Simulation summary

monoclinic (P21/c) ZrO2 with Mg on 6.25% of the cation sites and Nb on 12.5% of the cation sites, stress-free, one quasi-random Zr26Nb4Mg2O64 cell by HSE06 (remark: not checked against measurements) -> calculated energy band gap (counting any defect levels) 4.65 eV
Cu$_{2}$O in Pn$\bar{3}$m, V$_{Cu}$, net spin 1 μB at charge 0 and 0 μB at charge -1, in a metastable form at charge 0 by HSE06 (remark: from an extrapolated curve; such barriers missed their lab check, and real ones can be far lower) -> classical barrier for hole capture at charge state -1 (configuration-coordinate diagram) 0.27 eV
S substituting for Si at the coincidence interface of B20 CoSi(001) with bcc Ta(110), most stable site, one solute atom per 1.15 nm², matched at 6:15 surface cells, rotated by 1°, Ta strained by 2.7% and -3.2% by r2SCAN (remark: an idealized interface, with no sites tried inside the Ta; r2SCAN probably overstates its magnetism; the host has moments that may be an artifact; the interface was relaxed in a higher electronic state) -> distance between the sulfur solute and its closest cobalt neighbor 2.08 Å, distance between the sulfur solute and its closest tantalum neighbor 2.31 Å, Bader charge of the S solute -1.09 e, V$_{Voronoi}$ of the S solute 12.6 Å3
atomic N adsorbed on Cu(100), with half a layer of Cl in fourfold hollows (c(2×2)), coverage 0.99 per nm² by r2SCAN+rVV10 -> shortest interfacial N-Cu bond, adsorbate N to substrate Cu 1.89 Å